{"formula": "GeSi2N4", "sg": "Pm, #6", "xc": "PBEsol", "computed lowest direct band-gap energy E_dir [eV]": 3.673}